| Crystal | Symmetry | System | Method | Remark | Result |
|---|---|---|---|---|---|
| (001) WP4 surface | C2/c, #15 | 8.1 Å thick film | r2SCAN | - | mean distance to the nearest neighbour 2.234 Å; distance between the film's outermost nuclei 6.523 Å; shortest distance between two atoms 2.186 Å |
| Ge3Si6C | Imm2, #44 | neutral Si-on-Ge antisite defect (site 1 of 3), 50-atom supercell, elemental reference states | r2SCAN | - | defect formation energy -0.10 eV |
| Mo3WP6As2 | Cm, #8 | neutral Mo-on-P antisite defect (site 3 of 6), 36-site supercell | r2SCAN | - | density of states within about 0.4 eV of the Fermi level 0.237 states/eV per atom |
| SrCo2N2 | I4/mcm | (100) surface, 12.0 Å film | r2SCAN | - | surface energy 2.11 J/m² |
| (110) InAuLa surface | Pnma, #62 | 8.1 Å thick film | PBEsol | - | work function 3.34 eV |
| Ta2NbV2C5 | I4/mmm, #139 | - | PBEsol | - | volume 10.2 Å³ per atom |
| (010) InPdBa surface | C2/m, #12 | 9.5 Å thick film | MS1 | - | work function 3.02 eV |
| Zr2SrBaO6 | Imm2, #44 | - | vdW-DF-cx | doubtful | hole mass (harmonic mean over directions) 2.323 m_e |
| HfBa2Te4 | P21/m, #11 | neutral Hf vacancy defect, 28-site supercell | r2SCAN | doubtful | largest spin moment on one atom 0.653 μB |
| CdGaSbSe | R3m | Ag substituting for Cd, 25% Ag | r²SCAN+D3(BJ)-ATM | - | calculated widest gap near the Fermi level 0.630 eV; calculated gap between filled and empty levels 0.000 eV |
| (110) B2 TlLi surface | - | 12.1 Å thick film | r2SCAN | doubtful | surface energy 0.48 J/m² |
| LaIrSbO6 | P312 | (11-20) surface, 5.3 Å film | MACE-MPA-0 (machine-learned potential) | - | surface energy 0.98 J/m² |
| Sn7SiGe8 | Cm | neutral Ge vacancy (site 8 of 8), 48-atom cell, from the pure elements | LDA | doubtful: it includes the strain energy of another functional's geometry | defect formation energy 1.00 eV |
| (101) AuMgBa surface | P4/nmm, #129 | 4.0 Å thick film | r²SCAN+SOC | - | work function 2.95 eV |
| Sc7P3 | P63mc, #186 | neutral Sc self-interstitial, Sc-rich case, periodic cell with 40 atoms | WC | doubtful: it includes the strain energy of another functional's geometry | defect formation energy 3.00 eV |
| TiZrHfS6 | Cm, #8 | sheet, 1L | rVV10 | - | electron affinity 5.71 eV |
| (001) SnAuPd3 surface | C2/c, #15 | 4.6 Å thick film | vdW-DF-cx | - | density of states within about 0.2 eV of the Fermi level 0.392 states/eV per atom |
| Ti4CSb2 | I4/mmm | (001) surface, 7.0 Å film | HSE06 | - | work function 3.62 eV |
| Zr3GeO8 | I-42m, #121 | neutral Li interstitial, 24-atom supercell, elemental reference states | r²SCAN+D3(BJ) | - | defect formation energy 1.55 eV |
| NiCo2Si3 | - | (11-20) film, ≈8-Å-thick layer, film plane {110} in the underlying cubic frame | PBEsol | - | lattice constant a 4.794 Å; lattice constant b 6.761 Å; mean distance to the nearest neighbour 2.328 Å; height between the outermost atoms 6.016 Å |
| BiAg5Te6 | C2/m, #12 | neutral Te self-interstitial, 36-site supercell | rMS-RPBEl | - | density of states within about 0.4 eV of the Fermi level 0.462 states/eV per atom |
| (001) TaCa3N3 surface | Cmcm, #63 | 5.1 Å thick film | HSE06 | - | calculated band gap 1.63 eV |
| AgBa8As5 | I-4, #82 | neutral Ag-on-As antisite defect (site 2 of 2), 28-atom supercell, elemental reference states | r2SCAN | - | defect formation energy 3.25 eV |
| NiPdCo4Fe6 | P4mm, #99 | - | HISS | doubtful: it relaxed to a cell whose proportions differ from the given one's by over 8% | density of states within about 0.4 eV of the Fermi level 0.143 states/eV per atom; spin polarisation near the Fermi level 54.46 %; largest spin moment on one atom 3.595 μB |
| RhTa4 | I4/m, #87 | - | HSE12+SOC | - | calculated band gap 0.00 eV |
| Ni5Mn | - | (10-10) film, thickness ≈ 7 Å, indexed as {11-20} in the underlying hexagonal cell, Co substituted for the outermost Ni | HISS | - | net moment 1.72 μB per atom |
| (010) Sn2Te5 surface | C2/m, #12 | 10.7 Å thick film | r2SCAN | - | ionization potential 4.69 eV |
| AlTi | Pmma, #51 | Mo atom occupying a Ti lattice site (next to 6 Al and 6 Ti), 1 in every 16 substituted | HSE06 | - | substitution energy 0.06 eV |
| RbSnCl2I | P-1 | - | r2SCAN | - | lattice constant a 6.339 Å; lattice constant b 7.160 Å; lattice constant c 8.366 Å; density 3.609 g/cm³; mean distance to the nearest neighbour 2.763 Å; shortest distance between two atoms 2.489 Å |
| Ti5Se4 | I4/m, #87 | - | r²SCAN+SOC | - | density of states within about 0.4 eV of the Fermi level 0.744 states/eV per atom |
| NbZr4C4 | I4/m, #87 | Hf atom occupying a Zr lattice site, 1 in every 16 substituted | r²SCAN+SOC | doubtful: it includes the strain energy of another functional's geometry | substitution energy -0.08 eV |
| Y7Co2Te2 | Imm2 | P substituting for Te (8-fold site), 1 in 6 | HSE06 | - | density of states within about 0.4 eV of the Fermi level 0.635 states/eV per atom |